Computed values

[GGA-PBE] TiTaCoAl (Pmmm, orthorhombic): volume = 14.9 Å³ per atom
[GGA-PBEsol] FeB-type TiSi (Pnma), +0.5% uniaxial strain along [010] (remark: without LO-TO splitting): highest-frequency Γ mode without LO–TO splitting = 461 cm-1
[r²SCAN] Sr2VSi2O8 (P4bm, tetragonal): net magnetization = 0.08 μ_B/atom
[GFN1-xTB (tight binding)] Si5GeN8 (Pm), -3% uniaxial strain along [100]: volume = 11.4 Å³ per atom
[PET-OMat-S (machine-learned potential)] KFe2Se2 (I4/mmm, tetragonal), at 1.5 GPa: volume = 19.0 Å³ per atom
[CHGNet 0.3.0 (machine-learned potential)] HfTiSi2 (Pmc2_1, orthorhombic), -1.2% uniaxial strain along [100]: strain energy Es = 0.362 meV/atom, stress along the uniaxial loading direction (positive for tension) = -0.740 GPa
[GFN1-xTB (tight binding)] Al3P2As (C222, orthorhombic): volume = 21.4 Å³ per atom
[GGA-PBEsol] lutetium niobate (P-4m2, tetragonal), at 12 GPa: hole eff. mass (directional harmonic avg.) = 1.403 m₀
[HSE06] InGaS2, ultrathin sheet, on the lattice of InGaSe2: calculated band gap = 2.18 eV
[GGA-PBEsol] SnSi3O8 (Pmm2) (remark: doubtful: it includes the strain energy of another functional's geometry): formation energy per atom = -2.43 eV atom⁻¹
[LDA] GeHf5N8 (I-4, tetragonal): calculated minimum direct band gap = 1.896 eV
[rev-vdW-DF2] TaWSe4 (P-6m2), +1.5% biaxial strain in the (0001) plane, other dimensions held: calculated band gap = 0.00 eV
[GGA-PBE] HfTiO4 (I-4m2), -2.4% biaxial strain in the (001) plane, other dimensions held (remark: without LO-TO splitting): highest-frequency Γ mode without LO–TO splitting = 733 cm-1
[GGA-PBEsol] In3AlP2Sb2 (R3m, rhombohedral): volume = 28.5 Å³ per atom
[GGA-PBEsol] beta-dimolybdenum nitride, +2.4% biaxial strain in the (001) plane, other dimensions held: mean density of states in a window of roughly ±0.2 eV centred on EF = 0.710 states/eV per atom, strain energy Es = 30.53 meV/atom, ⟨σ∥⟩ (tension positive) = 16.40 GPa
[MACE-MPA-0 (machine-learned potential)] Al5P2As3 (I-4m2, tetragonal), -1% uniaxial strain along [100]: strain energy Es = 0.745 meV/atom, stress along the uniaxial loading direction (positive for tension) = -1.072 GPa